Simulation summary

1. α-cristobalite SiO₂(101) slab with 4.9 single Si–OH groups per square nanometer of surface, reaction O-H* + BF3 → O-BF2* + HF (first ligand exchange), 1.63 nm² cell: HSE06-D3(BJ)//r2SCAN+rVV10 with a ωB97M-V cluster correction (remark: not checked against measurements) initial-state adsorption energy ΔE_ads (negative if energetically favourable) -0.67 eV, ΔE_rxn (separated reactants → separated products) -0.04 eV, reaction energy from isolated reactants to adsorbed products (before desorption) -0.59 eV, desorption energy of the gaseous byproduct 0.54 eV
2. ordered Hf₀.₅Zr₀.₅O₂ (#7), Mg-N pair (Mg_{Hf}–N_{O}), polar orthorhombic phase, Hf and Zr in alternate (001) planes, charge +3, at a 3-fold site of O, C1 symmetry, atom: the defect's N, with 2 O, 1 Hf and 1 Mg as neighbours: r²SCAN single-atom spring constant k_max along the stiffest direction with all other atoms clamped 55.7 eV/Å², self-force constant along the middle principal axis with the rest of the lattice frozen 51.4 eV/Å², on-site force constant along the softest direction (all other atoms fixed) 9.82 eV/Å²
3. aqueous-phase scission of the gallium–arsenic bond in Ga(OH)₂(H₂O)-AsH₂ (a molecular model for GaAs) by H₃PO₄, 6 further explicit waters, etchant at 1 mol/L, a path on which the metal first binds the new group: ωB97M-V/C-PCM//B3LYP-D4 (remark: this method missed its lab check; in ωB97M-V/SMD it lies below a neighboring minimum, so is no barrier from that side; the vibrations don't confirm a saddle; includes the metal's uptake of water; the metal may hold too few waters) G_rel of the 3rd TS (Ga-As bond-breaking step, T = 25 °C, zero at isolated reactants) 9.2 kJ/mol
4. diamond cubic Si (#227), In-Pt pair (In_{Si}–Pt_{Si}), charge 0, spin 1/2, about Cs symmetry, nucleus: Si with 1 Pt at 2.32 Å and 3 Si at 2.34 to 2.39 Å, 4.02 Å from the atom with the most spin, mean of 2 alike: PBEsol on HSE06 geometries spin density integrated over the atom's Voronoi cell 0.057 electrons